{"formula": "tetragonal Ag2BaS2", "sg": "I4/mmm, No. 139", "xc": "PBEsol", "remark": "doubtful", "static dielectric constant": 33.3}
{"formula": "rhombohedral As2SSe2", "sg": "R-3m, No. 166", "xc": "LDA", "calculated smallest direct gap [eV]": 0.482}
{"formula": "monoclinic BiS2", "sg": "C2/c, No. 15", "xc": "r2SCAN", "remark": "without LO-TO splitting", "highest zone-center phonon [cm⁻¹]": 460}
{"formula": "tetragonal GaInZnTe4", "sg": "I-4, No. 82", "xc": "PBEsol", "remark": "without LO-TO splitting", "highest zone-center phonon [cm⁻¹]": 218}